| compound | space group | system | theory | result |
|---|---|---|---|---|
| ordered In0.75Ga0.25As0.5Sb0.5 | No. 156 | - | PBEsol | cell parameter a 4.378 Å; length of lattice vector c 14.45 Å |
| ordered Al0.25Sc0.5In0.25N | No. 139 | substitutional S impurity at the N site (next to 1 Al, 1 In and 4 Sc), 1 out of 16 | SevenNet-0 (machine-learned potential) | substitutional energy 1.4 eV |
| (010)-oriented ordered Ge0.5Si0.5O2 surface | No. 65 | 9.2 Å thick layer | LDA | calculated lowest direct band-gap energy E_dir 1.936 eV |
| ZrTiSi2 | Pmn21 | (100) surface, 7.4 Å film | PET-OMAD-S (machine-learned potential) | surface energy σ 2.0 J m⁻² |